* Si-N bond breaking by HF(aq) in SiCN modeled as a SiF3-NHSi(CH3)3 cluster, 3 added explicit waters, c(etchant) = 1 mol/L, along the associative path: ωB97M-V/SMD//B3LYP-D4 (remark: this method missed its lab check; the change with temperature is unreliable; ωB97M-V's Si-N barriers are far below those from measured etch rates) Gibbs energy barrier at 80 °C (largest rise from the reactants or any minimum reached first) 67.2 kJ/mol, log10 of the Eyring rate per bond in s⁻¹ (80 °C, 1 mol/L of etchant) 2.9
* W-O bond breaking by H3PO4(aq) in WO3 modeled as a WO2(OH)-OWO2OH cluster, microsolvated by 6 extra waters, 1 mol/L etchant, metal binds the entering ligand first: ωB97M-V/SMD//B3LYP-D4 (remark: this method missed its lab check; the change with temperature is unreliable; the vibrations don't confirm a saddle; the metal has fewer neighbors than in many solids, so may react far more easily than its film; the metal may hold too few waters; ωB97M-V's barriers on metals are below measured ones; forms with a further bridge, which can be much lower, were left out) Gibbs energy barrier at 80 °C (largest rise from the reactants or any minimum reached first) 40.0 kJ/mol, log10 of the Eyring rate per bond in s⁻¹ (80 °C, 1 mol/L of etchant) 7.0, Gibbs energy barrier at 160 °C (largest rise from the reactants or any minimum reached first) 41.3 kJ/mol, log10 of the Eyring rate per bond in s⁻¹ (160 °C, 1 mol/L of etchant) 8.0
* the aqueous cleavage of the Ti-N bond of TiF3-NH2 (a cluster model of the oxidised surface of a nitride of Ti) by OH⁻, 3 further explicit waters, etchant at 1 mol/L, hydrolysis: ωB97M-V/SMD//B3LYP-D4 (remark: this method missed its lab check; the change with temperature is unreliable; the metal has fewer neighbors than in many solids, so may react far more easily than its film; the metal may hold too few waters; ωB97M-V's barriers on metals are below measured ones) Gibbs energy barrier at 80 °C (largest rise from the reactants or any minimum reached first) 29.6 kJ/mol, log10 of the Eyring rate per bond in s⁻¹ (80 °C, 1 mol/L of etchant) 8.5
* aqueous acid attack by H3O⁺ on cluster-modeled ScN (Sc(OH)2(H2O)-NHSc(OH)2(H2O)) with hydrolytic Sc-N bond rupture, 3 extra explicit H2O, [etchant] = 1 M, hydrolysis pathway: ωB97M-V/SMD//B3LYP-D4 (remark: this method missed its lab check; the change with temperature is unreliable; the metal has fewer neighbors than in many solids, so may react far more easily than its film; the metal may hold too few waters; ωB97M-V's barriers on metals are below measured ones; forms with a further bridge, which can be much lower, were left out) Gibbs energy barrier at 80 °C (largest rise from the reactants or any minimum reached first) 57.0 kJ/mol, log10 of the Eyring rate per bond in s⁻¹ (80 °C, 1 mol/L of etchant) 4.4, Gibbs energy barrier at 160 °C (largest rise from the reactants or any minimum reached first) 59.5 kJ/mol, log10 of the Eyring rate per bond in s⁻¹ (160 °C, 1 mol/L of etchant) 5.8